Simulation summary

La on Hf's site in HfZrO4 (Pc) (net spin 3 μB at charge +2 and 2 μB at charge +1) was studied in HSE06 (remark: the same atoms are lower as another defect; the spin is unsure; the host also self-traps holes; from an extrapolated curve; such barriers missed their lab check, and real ones can be far lower), where its Marcus barrier for hole capture in charge state +1 equals 0.11 eV. La,Gd-codoped polar orthorhombic (Pca2_1) Hf0.5Zr0.5O2 with La on 3.12% and Gd on 3.12% of the cation sites and compensating vacancies on 1.56% of the O sites (zero stress, single Hf15Zr15LaGdO63 SQS, homogeneous polarization switching via the tetragonal phase) was studied in r²SCAN+rVV10 (remark: not checked against measurements), where its ΔEsw (switching barrier) equals 56.1 meV per formula unit, its reaction energy of polarization switching, E_final − E_initial, without dopant rearrangement equals 31.6 meV per formula unit and its Ps = ΔP/2 along the c axis equals 48.0 μC cm⁻². Within RPBE//rev-vdW-DF2, the reaction Hf(NH)F3* → Hf(HF)NF2* on Hf/N-terminated HfN(100) (remark: probably too high; no saddle, and the path may rise further; the top lies below the separated reactants or products) is found to have an Ea along the proposed path (from the adsorbed reactant) of 2.77 eV. Within r²SCAN molecular dynamics, the recoil ejection of O from the surface of bare anatase TiO2(101) (kick along the outward normal to the O atom, which has 2 O-Ti bonds to the surface and is outermost, 1.16 nm² cell at 0 K, one trajectory after a recoil of 9.947 eV) is found to have a F_restoring on O at t = 70.17 fs of 0.33 eV/Å. Ordered As-for-Mo substitution (1 per 16 Mo sites) in Mo (No. 229) (charge-neutral Mo15As cell with Pm-3m symmetry, uniaxial tensile loading along [100], all other stress components relaxed to zero) was studied in RPBE (remark: not checked against measurements; earlier instabilities weren't tested), where its ideal strength in tension (first peak of the true stress vs. strain curve) equals 21.5 GPa, its engineering strain corresponding to the ideal tensile strength equals 12.5 % and its change in ideal tensile strength relative to the pure host equals -21.4 %. A substitutional Tc impurity at the Ge site in rutile GeO2 (charge -1, spin 1, about D2h symmetry, nucleus: Ge with 6 O at 1.83 to 1.93 Å, 2.9 Å from the atom with the most spin, mean of 2 alike) was studied in PBEsol on HSE06 geometries (remark: the isotropic part lacks core polarization), where its isotropic hyperfine coupling A_iso of the ⁷³Ge nucleus equals -4.42 MHz and its anisotropic ⁷³Ge hyperfine coupling constant b (A∥ = a + 2b) equals 0.10 MHz. Within r²SCAN+rVV10 + transition-state theory with a kT/h prefactor, a near-interface Ga dangling bond with three N back-bonds at SiO2 on both polar faces of Al0.25Ga0.75N (0.6 Å into the Al0.25Ga0.75N from interface 1, the metal face, (0001), of Al0.25Ga0.75N against SiO2, total charge 0, reaction: among the atoms of Ga-H + HF, a step that breaks Ga-H and F-H and forms Al-F and H-H) (remark: one path at one site in one model; a more direct path may be much lower; an end point may not be fully relaxed; not checked against measurements) is found to have a log10 kr (s⁻¹, ZPE-corrected, T = 125 °C) of 5.0 and a log10 kr (s⁻¹, ZPE-corrected, T = 400 °C) of 8.4. Within B3LYP-D4/C-PCM with no outer waters, [Ti(C6H5O)(OH)(H2O)4]²⁺(aq) (octahedral, singlet, ligand bound by 1 phenolic O; ligand, in any protonation state: phenolate) is found to have a computed Ti–O(phenol) bond length of 1.763 Å, a Ti–OH bond length of 1.789 Å, a shortest Ti–Ow bond distance of 2.075 Å and a length of the longest titanium–water bond of 2.146 Å. the reaction Ru(CH2CHCHCH2)(PhEt)* → Ru(CH2CHCHCH2)* + PhEt* on Ru(10-15) precovered with 1.2 PhEt per nm² (1.69 nm² cell, PhEt: ethylbenzene) was studied in r²SCAN+rVV10//rev-vdW-DF2 (remark: the same calculation in rev-vdW-DF2 missed its lab check on clean surfaces' barriers; the barrier may be too high, as the path starts above the reactants' lowest state; the saddle has no imaginary mode on a rigid slab; the clean surface's value is doubtful), where its ΔEa,app (covered − clean), with gas-phase reference states equals 0.57 eV. Within LAK on r²SCAN geometries, AlAs (F-43m) with S on 1.56% of the As sites (3.4×10²⁰ cm⁻³) (periodic array of neutral dopants, at the undoped r2SCAN lattice, no spin-orbit coupling) (remark: the same calculation in HSE06 missed its lab check) is found to have a Fermi energy measured from the top of the valence band of 2.353 eV, an electron optical mass of 0.406 m0 and a bare plasma frequency ωp of 1.08 eV. Within HSE06, the Sn–Na complex (Sn_Si–Na_i) in alpha-quartz SiO2 (charge 0, spin 1/2, about C1 symmetry, nucleus: Si with 4 O at 1.60 to 1.63 Å, 3.11 Å from the atom with the most spin) (remark: the isotropic part lacks core polarization) is found to have a smallest-magnitude principal value of the ²⁹Si hyperfine tensor of 7.02 MHz, a ²⁹Si hyperfine parameter A2 (principal values ordered by magnitude) of 8.23 MHz and a silicon-29 hyperfine interaction along the principal axis of strongest coupling of 8.94 MHz. F on Te's site in ZnTe (F-43m) (charge +1, F relaxed off the site) was studied in PBEsol, where its on-site force constant of F along the softest direction equals 1.2 eV/Å², its on-site IFC of F (intermediate axis) equals 2.7 eV/Å² and its on-site force constant of F along the stiffest direction equals 7.6 eV/Å².